First-principles data

Crystal	Symmetry	Case	Theory	Result	experimental value
CuPdSc2	Fm-3m, No. 225	-	r2SCAN+SOC	electronic density of states near the Fermi level (within about 0.2 eV) 0.670 states/eV per atom; Fermi velocity averaged over the Fermi surface 5.347 10⁵ m/s	-
Zr3TiAs4	P3m1	at 7.5 GPa	OFR2	electronic density of states near the Fermi level (within about 0.2 eV) 0.338 states/eV per atom	-
ThSi2-type Si2U	-	-	HSE06	electronic density of states near the Fermi level (within about 0.2 eV) 0.632 states/eV per atom	-
La3MgRu	Pm-3m, No. 221	lattice fixed to that of MgLa3Fe	r2SCAN	electronic density of states near the Fermi level (within about 0.2 eV) 0.934 states/eV per atom	-
AgIrW2	Pmm2, No. 25	at 4 GPa	PBEsol	electronic density of states near the Fermi level (within about 0.2 eV) 0.650 states/eV per atom; Fermi velocity averaged over the Fermi surface 3.953 10⁵ m/s	-
CaGeNi2Si	P4/nmm, No. 129	lattice fixed to that of CaPt2GeSi	r2SCAN+rVV10	electronic density of states near the Fermi level (within about 0.2 eV) 0.578 states/eV per atom	-
FeMoTa2	Fm-3m, No. 225	-	HSE06	electronic density of states near the Fermi level (within about 0.2 eV) 0.205 states/eV per atom; Fermi velocity averaged over the Fermi surface 4.242 10⁵ m/s	-
InMgPd6	P4/mmm, No. 123	-	vdW-DF2	electronic density of states near the Fermi level (within about 0.2 eV) 1.046 states/eV per atom	-
Br	I4/mmm, No. 139	-	optB88-vdW	electronic density of states near the Fermi level (within about 0.2 eV) 0.498 states/eV per atom; Fermi velocity averaged over the Fermi surface 11.27 10⁵ m/s	-
CuAl2-type FeGe2	-	+0.75% axial strain in the [001] direction	WC	electronic density of states near the Fermi level (within about 0.2 eV) 0.490 states/eV per atom; spin polarization near the Fermi level -13.96 %; highest spin magnetic moment among all atomic sites 1.295 μ_B	unstrained FeGe2 (I4/mcm): ordered moment 1 μB (for Fe, 4.2 K, approximate)
Ca2Sn4Sr	Immm, No. 71	-	PBEsol+SOC	electronic density of states near the Fermi level (within about 0.2 eV) 0.467 states/eV per atom	-
L10 NiFe	P4/mmm	-	OFR2	electronic density of states near the Fermi level (within about 0.2 eV) 0.590 states/eV per atom; Fermi velocity averaged over the Fermi surface 5.037 10⁵ m/s; spin polarization near the Fermi level -42.80 %; highest spin magnetic moment among all atomic sites 2.650 μ_B	Fe0.5Ni0.5 (alloy, Fm-3m): ordered moment 2.6 μB (for Fe, neutron diffraction and magnetometry)
BaO6PbRu2	P3m1, No. 156	-	TPSS	electronic density of states near the Fermi level (within about 0.2 eV) 0.693 states/eV per atom	-
Cu2LiSc3	P4/mmm, No. 123	-	LDA	electronic density of states near the Fermi level (within about 0.2 eV) 0.860 states/eV per atom	-
1T-Se2Ti	-	+1.5% axial strain in the [11-20] direction	MGGAC	electronic density of states near the Fermi level (within about 0.2 eV) 0.126 states/eV per atom	-
Br4Cl2Cs2Ir	I4/mmm, No. 139	-	PBEsol	electronic density of states near the Fermi level (within about 0.2 eV) 0.822 states/eV per atom; spin polarization near the Fermi level -62.61 %; highest spin magnetic moment among all atomic sites 0.558 μ_B	-